orthorhombic Hf3InO (#63), +1.5% biaxial strain in the (001) plane by DFT-PBEsol => average DOS within approximately ±0.2 eV of the Fermi level 0.492 states/eV per atom, energy relative to the unstrained structure 5.801 meV per atom, mean in-plane normal stress in the tension-positive convention 3.506 GPa
tetragonal CrPbPt6 (#123) by OFR2 => average DOS within approximately ±0.2 eV of the Fermi level 1.046 states/eV per atom, spin polarization ratio near the Fermi energy 51.42 %, maximum spin magnetic moment on a single atom 2.894 Bohr magnetons